With DFT (PBE), we obtain for InH<sub>2</sub>F (space group P4/mmm, #123) a mean density of states in a window of roughly ±0.4 eV centred on E<sub>F</sub> of 0.053 states/eV per atom. Calculations on CuSrH<sub>3</sub> (space group Pm-3m, #221) with DFT (PBEsol) (remark: doubtful) yield a mean density of states in a window of roughly ±0.4 eV centred on E<sub>F</sub> of 0.048 states/eV per atom. With optB88-vdW, we obtain for a neutral silicon-on-cobalt antisite (Si<sub>Co</sub>) (next to 7 Si and 1 V) in VCoNiSi<sub>3</sub> (space group R3m, #160) (36-atom cell) a mean density of states in a window of roughly ±0.4 eV centred on E<sub>F</sub> of 0.533 states/eV per atom. Calculations on substitutional sodium on the silver site (NaAg) in silver subfluoride (Ag<sub>2</sub>F) (25% Na) with DFT (r2SCAN) yield a mean density of states in a window of roughly ±0.4 eV centred on E<sub>F</sub> of 0.110 states/eV per atom. Calculations on zinc-blende tantalum monocarbide with DFT (LDA) yield a mean density of states in a window of roughly ±0.4 eV centred on E<sub>F</sub> of 0.370 states/eV per atom, a Hill shear modulus of 79.96 GPa, a VRH Young's modulus of 217.0 GPa, an elastic stiffness coefficient c<sub>11</sub> of 349.5 GPa, an elastic stiffness coefficient c<sub>12</sub> of 203.8 GPa and an elastic stiffness coefficient c<sub>44</sub> of 85.12 GPa. Experiment gives TaC (B1, Fm-3m) a shear modulus of 220 GPa (300 K). Experiment gives TaC (Fm-3m) a Young's modulus of 560 GPa. With DFT (PBEsol), we obtain for ordered Hf<sub>0.4</sub>Ti<sub>0.6</sub>N (space group I4/mmm, #139) a mean density of states in a window of roughly ±0.4 eV centred on E<sub>F</sub> of 0.384 states/eV per atom. With DFT (PBE), we obtain for SnC3Si8 (space group Cm) a mean density of states in a window of roughly ±0.4 eV centred on E<sub>F</sub> of 0.151 states/eV per atom and a maximum zone-centre vibrational frequency of the computational cell of 996.2 cm-1. With AM05, we obtain for iridium ditelluride (IrTe<sub>2</sub>) (space group C2/m, #12) a mean density of states in a window of roughly ±0.4 eV centred on E<sub>F</sub> of 0.280 states/eV per atom. Calculations on substitutional silver on the nickel site (AgNi) in RuCoNi<sub>2</sub>Si<sub>8</sub> (space group Cmmm, #65) (1 in 4) with DFT (PBE) yield a mean density of states in a window of roughly ±0.4 eV centred on E<sub>F</sub> of 0.251 states/eV per atom. With PBE+D3(BJ), we obtain for the neutral niobium vacancy (Vac<sub>Nb</sub>) in VNbSe<sub>4</sub> (space group P-6m2, #187) (24-atom cell) a mean density of states in a window of roughly ±0.4 eV centred on E<sub>F</sub> of 0.534 states/eV per atom, a degree of spin polarisation around E<sub>F</sub> of -14.09 %, a cell spin magnetic moment of 3.16 Bohr magnetons and a largest single-site spin moment (m<sub>max</sub>) of 0.793 Bohr magnetons. Calculations on MoRu<sub>3</sub> (space group P6<sub>3</sub>/mmc, #194) with DFT (r2SCAN) yield a mean density of states in a window of roughly ±0.4 eV centred on E<sub>F</sub> of 0.938 states/eV per atom. With DFT (r2SCAN), we obtain for a neutral H interstitial in Cu (space group Fm-3m) (27-atom cell) a mean density of states in a window of roughly ±0.4 eV centred on E<sub>F</sub> of 0.274 states/eV per atom. Calculations on AlB2-type TaB2 (space group P6/mmm) with PW91 yield a mean density of states in a window of roughly ±0.4 eV centred on E<sub>F</sub> of 0.329 states/eV per atom. With DFT (PBEsol), we obtain for Fe substituting for Ni (9-fold site) in Ni2Al5 (space group P63/mmc) (1 in 8) a mean density of states in a window of roughly ±0.4 eV centred on E<sub>F</sub> of 0.352 states/eV per atom. Calculations on Se substituting for Te (next to 3 Ag and 1 As) in AgCuAs2Te2 (space group Pmn21) (1 in 8) with DFT (PBE) yield a mean density of states in a window of roughly ±0.4 eV centred on E<sub>F</sub> of 0.234 states/eV per atom. With DFT (PBEsol), we obtain for NbMoB<sub>4</sub> (space group Immm, #71) a mean density of states in a window of roughly ±0.4 eV centred on E<sub>F</sub> of 0.380 states/eV per atom, an orientationally averaged unscreened plasma frequency of 6.541 eV, an orientationally averaged ρλ figure of merit of 7.513 10⁻¹⁶ Ω m² and a NbB<sub>2</sub>–MoB<sub>2</sub> mixing energy (P6/mmm endmembers as reference) of -1.833 meV per atom.